First-principles data

BiSbSeTe$_2$ in R3m, nanosheet, layer number N = 1
functional: PBE+D3(BJ)
cleavage energy E$_{cl}$: 0.46 J m⁻²

(010)-oriented GaAl$_2$Bi$_3$ surface in Imm2, slab thickness = 6.7 Å
functional: revPBE
remark: doubtful: it includes the strain energy of another functional's geometry
E$_{surf}$: 0.36 J m⁻²